DFT results

p(2×1)-O/Mo(110) (0.5 ML, threefold hollow), surface Mo atom (bonded to O and 10 Mo, and to 2 O of the adsorbate; 1.1 Å below the adsorbate-free surface's top heavy atom; one of 3 alike) beside intact adsorbed RuO4, coverage 0.89 per nm² by RPBE ΔSCF on r2SCAN+rVV10 geometries (remark: its lab check passed, but had no case like this; partly dissociated, with a bond stretched by over 18%; at best metastable, as a reacted form is lower; a bond of the surface opens) => core-level Mo 3d5/2 binding energy (from the Fermi level, calibrated to one measured line) 228.39 eV, core-level Mo 3d5/2 binding-energy shift (relative to the substrate's own line) 0.49 eV